1. removal of one neutral oxygen atom from a free, rearranged IrOBr4⁺ ion to leave IrBr4⁺: ωB97M-V//ωB97X-D3(BJ) (remark: not checked against measurements) reaction energy for dissociation at 0 K 2.62 eV
2. GaN, substitutional phosphorus on the nitrogen site (P_N), charge +1, spin 1/2, about C1 symmetry, nucleus: Ga with 3 N at 1.90 to 1.92 Å and 1 P at 2.29 Å, 2.29 Å from the atom with the most spin: DD-PBE0 on HSE06 geometries C_Q(⁶⁹Ga) 37.8 MHz, net spin within the atom's Voronoi cell 0.048 electrons
3. rhombohedral Sb2Te3, silicon in an interstitial position (Si_i): DD-RSH-CAM + a hydrogenic model with r²SCAN's band mass (remark: an unsure finite-size correction; a lower state may be missing; spin-orbit coupling matters here, and is left out; this method missed its lab check) double donor level (2+/+) above E_v 0.28 eV, double donor level (2+/+) below E_c 0.00 eV, donor level (+/0) above E_v 0.28 eV, donor level (+/0) below E_c 0.00 eV
4. Nb2N (No. 162), ruthenium in an interstitial position (Ru_i): DFT (r2SCAN) (remark: not checked against measurements; a lower, disordered structure isn't counted) solution energy of Ru relative to bulk Ru 5.89 eV
5. C6H6* → c-[CCHCHCHCHCH]* + H* step on the Mo(321) slab: rev-vdW-DF2 (remark: not checked against measurements) ΔE_rxn (species adsorbed separately) -0.19 eV
6. orthorhombic Ta3N5, substitutional hafnium on the tantalum site (Hf_Ta), at the 4c position, 6 × N at ⟨d⟩ = 2.08 Å: hybrid DFT (HSE06) (remark: spin-orbit coupling matters here, and is left out; less sure for a partly filled d or f shell) transition level (3+/−) above E_v 0.76 eV, transition level (3+/−) below E_c 1.51 eV
7. CCHC(ads) on Rh(111): optB88-vdW//rev-vdW-DF2 (remark: the same calculation in rev-vdW-DF2 missed its lab check) formation energy w.r.t. CH4(g) + H2(g) 4.00 eV
8. gas-phase negative ion formation via e⁻ + LaI2(OH) → LaI(OH)⁻ + I: PBE0-D3(BJ)//ωB97X-D3(BJ) (remark: not checked against measurements) E_th (thermochemical, 0 K) 3.01 eV
9. the gas-phase reaction BHI2 → BI + HI: r²SCAN+rVV10//PBE0-D3(BJ) (remark: the same calculation in ωB97M-V missed its lab check on main-group barriers; the saddle lies below the separated products) enthalpy barrier at 298 K for one step 346.8 kJ/mol
10. non-crystalline SiOCN with 11 atom % H (represented by Si40O40N18C10H14), reaction Si-C + HF → Si-F + H-C of one molecule with one Si-C bond, one representative site, d(Si–C) = 1.84 Å, attacked Si bound to 1 O + 3 C, leaving C to 2 H + 2 Si, ∠Si–C–X = 105°, 109°, 114°: rev-vdW-DF2 on r²SCAN+rVV10 geometries (remark: not checked against measurements; the glass is a bond-switching model) reactant complex energy with respect to the isolated molecule and the empty glass 0.62 eV
11. ZrSi2-type LuGe2, r2SCAN-relaxed structure, c < a < b: r²SCAN with spin–orbit coupling + Boltzmann transport with a constant mean free path (remark: not checked against measurements) three-axis average of the transverse orbital MR at a field-mean free path product of 100 T nm 1.9 %, three-axis average of the transverse orbital MR at a field-mean free path product of 1000 T nm 47 %, orbital Δρ_∥/ρ_0 averaged over three axes at Bℓ = 100 T·nm 0.87 %, orbital Δρ_∥/ρ_0 averaged over three axes at Bℓ = 1000 T·nm 19 %
12. interfacial Ag at coincident Cu(111)/w-AlN(0001) (Al-terminated), one solute atom per 0.72 nm², with AlN strained -2.2% and -2.2% to fit a 13:9 surface-cell match at 13.9° rotation: DFT (r2SCAN) (remark: this method missed its lab check; an idealized interface, with no sites tried inside the AlN; the conductor would break within itself first; includes a transfer of charge that parted faces wouldn't have) Rice-Wang strengthening energy per solute atom (positive = strengthening, negative = embrittling), solute remaining on the AlN surface -0.36 eV, shift in the work of separation per unit interface area due to segregation, for cleavage leaving the solute on AlN -0.08 J m⁻²
13. BH(ads) on Ru(10-11), lateral cell area: 0.93 nm²: rev-vdW-DF2 (remark: lies above a mixture of thinner and denser layers in rev-vdW-DF2) mean reaction energy per adsorbate for forming the adlayer from BH3(g) and H2(g), at 19.4 nm⁻² -1.79 eV
14. the gas-phase dissociation Mo(NtBu)2H⁺ → Mo(NtBu)H⁺ + NtBu: ωB97M-V//ωB97X-D3(BJ) (remark: not checked against measurements; the double hybrid and the other functionals disagree) reaction energy for dissociation at 0 K 4.55 eV
15. TaSi2 (P6222), Ta vacancy: RPBE + transition-state theory with r²SCAN vibrations (remark: the same calculation in r2SCAN missed its lab check on diffusion in compounds; a lower path may exist) lg D of the defect itself, ⊥ c, 300 °C, D in cm² s⁻¹ -42.7
16. a free-standing (111) film of 5 cation layers cut from polar orthorhombic (Pca21) ZrO2, polar axis c, with 1 H2O taken up on each face per 46 Å² cell: PBEsol on r²SCAN+rVV10 geometries (remark: not checked against measurements; includes the effect of the field from its faces' net charge; it may have no barrier to the lower form; only metastable) surface excess energy per unit area relative to the parent crystal and gaseous H2O at 0 K, averaged over both sides 0.757 J m⁻², total energy referenced to the bulk monoclinic (P21/c) crystal and isolated H2O molecules at T = 0 K 268.6 meV per cation